When Be+Hf co-substituted rocksalt GaN (cation-site fractions: 8.33% Be, 8.33% Hf) (fully relaxed, single Ga40Be4Hf4N48 SQS) is calculated with r2SCAN+rVV10, the effective coordination of Ga atoms is 5.8, the mean bond distance of Ga to its bonded neighbours is 2.103 Å, the effective coordination of Hf atoms is 5.9, the mean bond distance of Hf to its bonded neighbours is 2.169 Å, the effective coordination of Be atoms is 3.0 and the mean bond distance of Be to its bonded neighbours is 1.714 Å.
When layered hexagonal phase of GaN containing zinc at 25% and molybdenum at 8.33% of the cation sites, constrained to stay flat (fully relaxed, single Ga32Zn12Mo4N48 SQS) is calculated with r2SCAN+rVV10, the effective coordination of Ga atoms is 3.6, the mean bond distance of Ga to its bonded neighbours is 1.944 Å, the effective coordination of Mo atoms is 3.7, the mean bond distance of Mo to its bonded neighbours is 1.902 Å, the effective coordination of Zn atoms is 3.6 and the mean bond distance of Zn to its bonded neighbours is 2.017 Å.
When Be+Sn co-substituted rocksalt GaN (cation-site fractions: 12.5% Be, 12.5% Sn) (fully relaxed, single Ga36Be6Sn6N48 SQS) is calculated with r2SCAN+rVV10, the effective coordination of Ga atoms is 5.5, the mean bond distance of Ga to its bonded neighbours is 2.094 Å, the effective coordination of Sn atoms is 5.9, the mean bond distance of Sn to its bonded neighbours is 2.167 Å, the effective coordination of Be atoms is 3.0 and the mean bond distance of Be to its bonded neighbours is 1.702 Å.